Computed values

[r2SCAN+rVV10] initially bare Cu(110), after adsorbing 8.4 S per nm², 0.72 nm² cell (remark: a rebuilt layer, which a real surface needn't reach): avg. Bader partial charge, added S on 4 Cu = -0.68 e, average S–Cu bond length of added S bonded to 4 Cu = 2.263 Å
[PBEsol on rescaled r2SCAN geometries] cubic AlPt in P2_13, freestanding 1.5-nm-diameter nanowire oriented along the [110] direction, 84 atoms per unit cell, composition Al42Pt42 (remark: this method missed its lab check on elements' work functions): work function Φ = 4.62 eV
[HSE06-D3(BJ)//r2SCAN+rVV10 with a ωB97M-V cluster correction] α-cristobalite SiO2 cut along the (101) plane and hydroxylated to 4.9 Q³ Si–OH groups per nm², etch step (*O)3Si(OH) + HCOOH(g) → (*O)2Si(OCHO)(OH) + *OH (HCOOH breaking the Si-O back bond), simulation box with 1.63 nm² in-plane area (remark: r2SCAN+rVV10 missed its lab check on barriers): Ea (from the adsorbed state) = 1.65 eV, TS energy relative to isolated reactants = 0.85 eV, reverse activation barrier = 0.20 eV, effective activation energy Ea,eff (greatest rise from any state to any later state) = 1.65 eV
[scalar-relativistic CCSD(T)] pair of neutral Sn and Tl atoms in vacuum, b = 0 trajectory on the lowest electronic state found, as a function of relative translational energy (remark: not checked against measurements; lacks spin-orbit coupling, which matters here): classical turning point at 1 eV = 2.174 Å, classical turning point at 3 eV = 2.037 Å, classical turning point at 10 eV = 1.809 Å, classical turning point at 30 eV = 1.564 Å, classical turning point at 100 eV = 1.287 Å
[HSE06 on r2SCAN geometries (VASP)] hexagonal silicon carbide in P6_3mc, interstitial sodium at a (0001) stacking fault, (4,1) in Zhdanov notation,, polytype 4H, Zhdanov indices listed towards the silicon face, defect charge +1, with respect to its most favourable bulk site on whichever side of the polar fault is lower in energy (remark: not checked against measurements; uncertain by about 0.005 eV from the potential step across the fault): E_site (0.9 Å from the fault midplane toward the anion face, neighbors: 4 C) = 1.457 eV, site energy at 3.7 Å from the fault center toward the cation face, next to 3 C and 3 Si = 0.121 eV
[r2SCAN] hexagonal niobium nitride in P-6m2, H interstitial, most stable position, H coordination: 3 Nb + 6 N, H source: H2(g) (remark: not checked against measurements): solution energy E_sol excluding zero-point energy = 0.63 eV, dissolution energy including zero-point vibrational energy = 0.79 eV
[RPBE on r2SCAN geometries] NiSi in Pnma, Zn on Ni's site, rich limits set by the pure elements or spontaneous vacancies, ignoring other compounds (remark: not checked against measurements): E_sol(Zn), Ni-rich, μ_Zn = E_bulk(Zn) = 2.19 eV, E_sol(Zn), Si-rich, μ_Zn = E_bulk(Zn) = 1.26 eV
[CCSD(T)//ωB97X-D3(BJ)] gas-phase dissociative ionization e⁻ + MgCl(OiPr) → MgCl + OiPr⁺ (rearranged) + 2 e⁻ (remark: not checked against measurements): reaction threshold energy from thermochemistry at 0 K = 9.91 eV
[r2SCAN+rVV10] AlN(0001)-(2×2):H with N adatoms, reaction Al(CH3)3(g) + H* → Al(CH3)2* + CH4(g) (exchange with a surface group; the molecule's C atom bonds to the surface group's H atom, and the rest of the molecule stays on the surface) at a surface N adatom, slab model with a 1.00 nm² lateral cell: zero-point correction to the activation barrier (from an intermediate) = -0.10 eV, ZPE correction to the apparent activation barrier, measured from the separated reactants = 0.06 eV, zero-point energy correction to the adsorption energy before reaction = 0.08 eV, ZPE contribution to the overall reaction energy, with reactants and products both at infinite separation = 0.01 eV
[transition-state theory with Eckart tunneling on r2SCAN-D4//ωB97X-D3(BJ)] gas-phase oxidative addition Rh(Me-amd)(CO)2 + H2 → RhH2(Me-amd)(CO)2, Me-amd: N,N'-dimethylacetamidinate (remark: the same calculation in ωB97M-V missed its lab check on rates; may be far slower at low pressure): log₁₀ of the rate coefficient in cm³ molecule⁻¹ s⁻¹ at 100 °C in the high-pressure limit = -22.3, log₁₀ of the rate coefficient in cm³ molecule⁻¹ s⁻¹ at 200 °C in the high-pressure limit = -20.1, log₁₀ of the rate coefficient in cm³ molecule⁻¹ s⁻¹ at 300 °C in the high-pressure limit = -18.6, log₁₀ of the rate coefficient in cm³ molecule⁻¹ s⁻¹ at 400 °C in the high-pressure limit = -17.6
[optB88-vdW//r2SCAN+rVV10] amorphous HfO2 with 6.7 OH/nm², reaction O-H* + HfCp(NMe2)3 → O-Hf(C5H5)(NMe2)2* + HNMe2 (HfCp(NMe2)3 = (cyclopentadienyl)tris(dimethylamido)hafnium) at a full inhibitor layer of hexanethiol (bound by HexSH + OH* → C6H13S* + H2O; 4.2 per nm²), less one molecule per cell,, 1.19 nm² of surface per supercell (remark: not checked against measurements; a surface atom is drawn up, over an unknown barrier; one patch of a glass that a learned potential made): energy change of reaction from isolated reactants to adsorbed products = -0.12 eV, net reaction energy with reactants and products at infinite separation = 0.03 eV
[B2GP-PLYP-D3(BJ)//ωB97X-D3(BJ)] gaseous SnOI2, name: diiodooxotin (remark: not checked against measurements): ionization energy without geometry relaxation = 9.60 eV, ionization energy (adiabatic) = 9.19 eV, adiabatic electron affinity (EA_a) = 2.70 eV
[ωB97X-D3(BJ)] gaseous YI3, name: yttrium triiodide: Hirshfeld partial charge on yttrium = 0.65 e, Hirshfeld (stockholder) charge of each I atom = -0.21 e
[optB88-vdW//rev-vdW-DF2] surface reaction CH3CN_ads → CH2CN_ads + H_ads on single-crystal Ni(111) (remark: not checked against measurements): ΔEr (each adsorbed species calculated separately) = 0.42 eV
[r2SCAN] a-In-Ga-Zn-O (In:Ga:Zn = 5:1:3) containing an H_i defect, site-averaged (remark: a learned potential made the glass; not checked against measurements; the RPA puts such levels lower in energy; some of its traps are shallow in r2SCAN, and may ionise in a larger cell): trap depth Ec − Et (1−/1+) = -1.09 eV, +1/-1 defect level depth below the conduction band edge (positive = below EC), after any hop to a lower-energy site in each charge state = -1.13 eV
[r2SCAN+rVV10] hydroxylated hexagonal La2O3(0001), with 10.0 OH per nm², reaction SiMe3(NMe2) → SiMe3* + NMe2* (with further changes of bonds; SiMe3(NMe2) = (dimethylamino)trimethylsilane), 1.20 nm² cell (remark: this method missed its lab check on barriers; the slab has a lower form; the surface has many forms, and lower ones may exist): activation barrier relative to the adsorbed state = 1.05 eV, ETS relative to the separated reactants = 0.25 eV
[rev-vdW-DF2//r2SCAN+rVV10] bare Ru(10-10), reaction aniline → C6H6N* + H* (by C-H scission), 0.92 nm² cell (remark: r2SCAN+rVV10 missed its lab check on barriers; its electronic state is in doubt; r2SCAN+rVV10's magnetism here may be an artefact): activation barrier relative to the adsorbed state = 0.27 eV, ETS relative to the separated reactants = -2.60 eV
[PBEsol + Boltzmann transport with a constant mean free path] cubic PbCa3 in Pm-3m, after r2SCAN structural relaxation (remark: the same calculation in r2SCAN missed its lab check; it has a gap, or nearly one, in some functional, so may be no metal; the lattice has imaginary phonons at 295 K in one or more functionals): ordinary RH at 295 K (low-field limit, negative if electron-like) = 25.9 ×10⁻¹⁰ m³/C
[DD-RSH-CAM] 2H-molybdenum disulfide in P6_3/mmc, Sr atom occupying a Mo lattice site (remark: a further charge may be stable): maximum stable charge state = 0.00 e
[RPBE] Ga dangling bond back-bonded to three N atoms near the interface of SiO2 on the polar faces of Al0.25Ga0.75N, 0.6 Å into the Al0.25Ga0.75N from interface 1, the metal face, (0001), of Al0.25Ga0.75N against SiO2, total charge 0, reaction: Ga• + HF → Ga-F + H (remark: one path at one site in one model; the released atom ends up bonded, not free; an end point may not be fully relaxed; the path dips below its end; not checked against measurements): formation energy of the final state from the neutral dangling bond and gas-phase HF = -1.00 eV
[r2SCAN] Y-doped In2O3 (Ia-3, 6.25% of In sites substituted, 1.9×10²¹ cm⁻³), periodically repeated neutral dopants, site with 6 O neighbors and point symmetry 2, r2SCAN lattice constants of the pristine host, no SOC (remark: not checked against measurements; another form is close in energy, and other methods may prefer it): VBM shift upon doping, with host-core alignment = -0.035 eV, valence-band-edge spectral weight after doping = 95 %, Y contribution to the valence band maximum = 0.4 %, shift of the conduction band minimum on doping, referenced to the host atomic cores = 0.202 eV, spectral weight retained by the conduction band edge = 92 %, CBM weight on Y = 1.5 %
[ωB97M-V//ωB97X-D3(BJ)] gas-phase dissociation C2H4⁺ → CH2⁺ + CH2, parent molecule: ethylene (remark: not checked against measurements): E_diss at 0 K = 7.50 eV
[r2SCAN] cubic molybdenum in Im-3m, freestanding 2.11-nm-diameter nanowire oriented along the [111] direction, 61 atoms per unit cell: mean bond-length relaxation (d_relaxed − d_ideal)/d_ideal from the ideal cut = -1.0 %, maximum wire width measured from nucleus to nucleus = 20.1 Å
[PBE0-D3(BJ)] gas-phase reaction Li(OMe) → Li + OMe: Li-O bond length to the leaving ligand in the reactant = 1.580 Å, total Mayer-Wiberg bond order to the leaving ligand = 0.26, reciprocal of the compliance constant of the bond that breaks = 263 N/m, net charge on the dissociating ligand in the undissociated reactant from Bader analysis = -0.90 e, ΔE_elec for dissociation into unrelaxed fragments = 358 kJ mol⁻¹